A (001) film of FeSb2 (about 8 Å thick) was studied in r2SCAN meta-GGA, where its density of electronic states g(E) within roughly 0.2 eV on either side of the Fermi level equals 0.465 states/eV per atom, its near-E_F spin polarization equals -25.54 % and its highest spin magnetic moment among all atomic sites equals 2.783 μB.
a delta-WN(11-20) slab (P-6m2, #187) (8.5 Å thick layer) was studied in DFT (PBE), where its density of electronic states g(E) within roughly 0.2 eV on either side of the Fermi level equals 0.516 states/eV per atom.
Within DFT (PBEsol), a thin film exposing the (001) face of Co1 P1 (≈11-Å-thick layer) is found to have a density of electronic states g(E) within roughly 0.2 eV on either side of the Fermi level of 0.407 states/eV per atom.
Within r2SCAN meta-GGA, a Mo1 Ti1(010) slab (Cmmm, #65) (11.6 Å thick layer) is found to have a density of electronic states g(E) within roughly 0.2 eV on either side of the Fermi level of 1.159 states/eV per atom.
a Si4 Ta1 Ti1(110) slab (F222, #22) (6.3 Å thick layer) was studied in DFT (PBEsol), where its density of electronic states g(E) within roughly 0.2 eV on either side of the Fermi level equals 0.650 states/eV per atom.
The (110) surface of TiPdSi2 (Pmc21) (8.8 Å film) was studied in DFT (PBE), where its density of electronic states g(E) within roughly 0.2 eV on either side of the Fermi level equals 0.559 states/eV per atom.
Within rev-vdW-DF2, MnP-type PtGe (Pnma, #62) is found to have a density of electronic states g(E) within roughly 0.2 eV on either side of the Fermi level of 0.251 states/eV per atom.
Within DFT (PBEsol), the (100) surface of InSn (C2/m) (10.8 Å film) is found to have a density of electronic states g(E) within roughly 0.2 eV on either side of the Fermi level of 0.471 states/eV per atom.
A (001) film of AuNiSn (about 12 Å thick, with In for the outermost Sn) was studied in AM05 (remark: doubtful), where its density of electronic states g(E) within roughly 0.2 eV on either side of the Fermi level equals 0.687 states/eV per atom.
Within DFT (PBE), an A7 Sb(0001) slab (11.0 Å thick layer) is found to have a density of electronic states g(E) within roughly 0.2 eV on either side of the Fermi level of 0.059 states/eV per atom.
A thin film exposing the (001) face of B1 Ni1 (approximately 9 Å thick, with Al on the outermost B sites) was studied in DFT (PBE), where its density of electronic states g(E) within roughly 0.2 eV on either side of the Fermi level equals 0.438 states/eV per atom.
a hcp Ni(10-10) slab (8.6 Å thick layer) was studied in r2SCAN meta-GGA, where its density of electronic states g(E) within roughly 0.2 eV on either side of the Fermi level equals 1.282 states/eV per atom, its near-E_F spin polarization equals -77.86 % and its highest spin magnetic moment among all atomic sites equals 0.917 μB.
a Fe1 Ni1 Si4(11-20) slab (R-3m, #166) (5.7 Å thick layer) was studied in DFT (PBE) (remark: doubtful), where its density of electronic states g(E) within roughly 0.2 eV on either side of the Fermi level equals 0.520 states/eV per atom.
Within DFT (PBE), a Be(11-20) slab (P6_3/mmc, #194) (3.4 Å thick layer) is found to have a density of electronic states g(E) within roughly 0.2 eV on either side of the Fermi level of 0.157 states/eV per atom.
a Ge1 Si1 W1(100) slab (Cmmm, #65) (7.0 Å thick layer) was studied in r2SCAN meta-GGA, where its density of electronic states g(E) within roughly 0.2 eV on either side of the Fermi level equals 0.580 states/eV per atom.
Within DFT (PBEsol), a Cu2 Pd5(100) slab (C2/m, #12) (16.4 Å thick layer) is found to have a density of electronic states g(E) within roughly 0.2 eV on either side of the Fermi level of 1.296 states/eV per atom.
The (110) surface of TiMo4 (I4/m) (15.0 Å film) was studied in DFT (PBE), where its density of electronic states g(E) within roughly 0.2 eV on either side of the Fermi level equals 0.788 states/eV per atom.
a Ge1 Si1 Ti1(110) slab (F222, #22) (8.4 Å thick layer) was studied in r2SCAN meta-GGA, where its density of electronic states g(E) within roughly 0.2 eV on either side of the Fermi level equals 0.506 states/eV per atom.
Within DFT-LDA, the (11-20) surface of Co3Si2 (P-6m2) (5.6 Å film) is found to have a density of electronic states g(E) within roughly 0.2 eV on either side of the Fermi level of 1.135 states/eV per atom, a near-E_F spin polarization of -28.16 % and a highest spin magnetic moment among all atomic sites of 0.625 μB.
Within AM05, the (101) surface of Nb4CoSi (P4/mcc) (7.7 Å film) is found to have a density of electronic states g(E) within roughly 0.2 eV on either side of the Fermi level of 1.058 states/eV per atom.
Within DFT (PBE), a (100) film of CoAl (about 8 Å thick (on the ordered crystal's own axes), with Ga for the outermost Al) is found to have a density of electronic states g(E) within roughly 0.2 eV on either side of the Fermi level of 1.047 states/eV per atom, a near-E_F spin polarization of -49.05 % and a highest spin magnetic moment among all atomic sites of 1.274 μB.
Within DFT-LDA, the (101) surface of Zr2Al (I4/mcm) (4.2 Å film) is found to have a density of electronic states g(E) within roughly 0.2 eV on either side of the Fermi level of 1.496 states/eV per atom.
Within DFT (PBE), a hcp Sr(10-10) slab (7.2 Å thick layer) is found to have a density of electronic states g(E) within roughly 0.2 eV on either side of the Fermi level of 1.409 states/eV per atom.
A (0001) film of Te (about 8 Å thick, with Se for the outermost Te) was studied in DFT (PBEsol), where its density of electronic states g(E) within roughly 0.2 eV on either side of the Fermi level equals 0.478 states/eV per atom.